Simulation summary

hafnium carbide (space group Fm-3m), vacancy-mediated migration of tungsten, replacing hafnium, with a hafnium-site vacancy as its partner by DFT (r2SCAN) (remark: not checked against measurements; a lower path may be missing; activation energies built on it missed their lab check) → migration barrier in all three dimensions 6.12 eV, maximum saddle-point energy of the dopant-moving jumps, with the lowest dopant–vacancy pair as zero 6.12 eV
cubic yttria (space group Ia-3), indium interstitial migration, path: the lowest for long-range travel, charge +1 by DFT (r2SCAN) (remark: not checked against measurements) → E_mig 1.02 eV, migration volume ΔVm = ∂Em/∂P 4.7 Å3, strain derivative of the migration barrier for biaxial strain in the (001) plane (tensile positive), minimum over orientations -107 meV/%, highest slope of migration energy vs. tensile biaxial strain in the (001) plane among hop orientations 26 meV/%, lowest (signed) strain coefficient of the migration energy among orientations, under uniaxial tension along [110] -43 meV/%, (∂Em/∂ε)_max over orientations, uniaxial stress along [110], tension positive 34 meV/%
diffusion of the pair of substitutional Mg and a vacancy on Si sites in bulk fluorite NiSi2 by DFT (PBEsol) (remark: not checked against measurements) → E_mig 1.25 eV
Ta2AlC (space group P6_3/mmc), vacancy-mediated migration of antimony, replacing aluminum, with an aluminum-site vacancy as its partner by DFT (r2SCAN) (remark: not checked against measurements; activation energies built on it missed their lab check) → activation energy for migration within the (001) plane 0.71 eV, maximum saddle-point energy of the dopant-moving jumps, with the lowest dopant–vacancy pair as zero 0.50 eV